DFT results

At the rev-vdW-DF2 level, CHCC* on Co/Si-terminated CoSi2(110) shows a shortest C–Si bond length between adsorbate and surface of 1.89 Å, a shortest C–Co bond length between adsorbate and surface of 1.97 Å, a longest intra-adsorbate C-C bond length of 1.37 Å and a C-H bond length of the adsorbed species of 1.10 Å. At the rev-vdW-DF2 level, the Si-terminated C54-TiSi2(111) surface with adsorbed cyclo[CH2CH2CH2CH2CH] shows a shortest C–Si bond length between adsorbate and surface of 1.92 Å, a shortest H–Ti bond length between adsorbate and surface of 2.13 Å and a longest intra-adsorbate C-C bond length of 1.56 Å. At the rev-vdW-DF2 level, CCHCHC(ads) on the mixed Mo–Si termination of tetragonal MoSi2(110) shows a shortest C–Si bond length between adsorbate and surface of 1.79 Å, a shortest C–Mo bond length between adsorbate and surface of 2.37 Å, a longest intra-adsorbate C-C bond length of 1.45 Å and a C-H bond length of the adsorbed species of 1.09 Å. At the rev-vdW-DF2 level, CH3CH2CH2CH2 adsorbed on Si-terminated NbSi2(10-12) shows a shortest C–Si bond length between adsorbate and surface of 1.93 Å, a shortest C–Nb bond length between adsorbate and surface of 2.69 Å, a shortest H–Nb bond length between adsorbate and surface of 2.14 Å and a longest intra-adsorbate C-C bond length of 1.54 Å. According to rev-vdW-DF2, CH3N(CH3)CH2C(CH3)O adsorbed on Si-terminated NiSi2(111) has a shortest C–Si bond length between adsorbate and surface of 2.06 Å, a shortest O–Si bond length between adsorbate and surface of 1.71 Å, a shortest N–Si bond length between adsorbate and surface of 2.07 Å, a longest intra-adsorbate C-C bond length of 1.54 Å, a C-O bond length of the adsorbed species of 1.45 Å and a longest intra-adsorbate C-N bond length of 1.51 Å. At the rev-vdW-DF2 level, CH3CHCH adsorbed on Si-terminated Mo3Si(110) shows a shortest C–Si bond length between adsorbate and surface of 1.87 Å, a shortest C–Mo bond length between adsorbate and surface of 2.43 Å, a C-H bond length of the adsorbed species of 1.10 Å and a longest intra-adsorbate C-C bond length of 1.50 Å. At the rev-vdW-DF2 level, CH3CH2CH2CH2 adsorbed on Ni/Si-terminated NiSi(010) (axes b < a < c) shows a shortest C–Si bond length between adsorbate and surface of 1.92 Å and a longest intra-adsorbate C-C bond length of 1.53 Å. According to rev-vdW-DF2, CH3CH2CH2(ads) on Si-terminated WSi2(112), tetragonal phase has a shortest C–Si bond length between adsorbate and surface of 1.92 Å and a C-C bond length of the adsorbed species of 1.53 Å.